ordered Ge1.5Si1.5N4 (Pm), -0.75% biaxial strain in the (100) plane by GGA-PBE -> strain energy 1.578 meV/atom, mean in-plane stress σ_∥ (positive = tensile) -2.837 GPa
AlInO3 (R3c), -1% biaxial strain in the (0001) plane by PET-OMat-S (machine-learned potential) -> strain energy 2.843 meV/atom, mean in-plane stress σ_∥ (positive = tensile) -4.397 GPa
ordered Zr0.25Ti0.75Si2 (Amm2), +1.5% uniaxial strain along [100], other dimensions held by r²SCAN -> strain energy 3.229 meV/atom, σ (uniaxial, tension positive) 4.528 GPa
CdZnO2 (P3m1), -0.75% biaxial strain in the (0001) plane by GGA-PBE -> strain energy 0.858 meV/atom, mean in-plane stress σ_∥ (positive = tensile) -1.159 GPa
Hf3Ti2N5 (C2/m), -1.5% biaxial strain in the (100) plane by PET-OMAD-S (machine-learned potential) -> strain energy 7.310 meV/atom, mean in-plane stress σ_∥ (positive = tensile) -7.267 GPa
Nb2Ta2TiHfC6 (P3m1), +1.2% uniaxial strain along [0001] by PET-OMat-S (machine-learned potential) -> strain energy 1.882 meV/atom, σ (uniaxial, tension positive) 4.471 GPa
GeSi2O6 (C2), -1.2% uniaxial strain along [001] by GGA-PBEsol -> strain energy 0.633 meV/atom, σ (uniaxial, tension positive) -1.097 GPa
elpasolite CLYC, +1% uniaxial strain along [110] by GGA-PBEsol -> strain energy 0.269 meV/atom, σ (uniaxial, tension positive) 0.306 GPa
AlGa2ScN4 (Pm), -1% uniaxial strain along [010] by SevenNet-l3i5 (machine-learned potential) -> strain energy 0.853 meV/atom, σ (uniaxial, tension positive) -2.266 GPa
Al2NP (P-4m2), +1.6% biaxial strain in the (110) plane by GGA-PBEsol -> strain energy 4.310 meV/atom, mean in-plane stress σ_∥ (positive = tensile) 2.904 GPa
AlCoMnNb (F-43m), -1.5% biaxial strain in the (001) plane by MACE-MPA-0 (machine-learned potential) -> strain energy 5.290 meV/atom, mean in-plane stress σ_∥ (positive = tensile) -4.258 GPa
wurtzite zinc sulfide, +2.4% biaxial strain in the (0001) plane by GGA-PBE -> strain energy 9.441 meV/atom, mean in-plane stress σ_∥ (positive = tensile) 3.179 GPa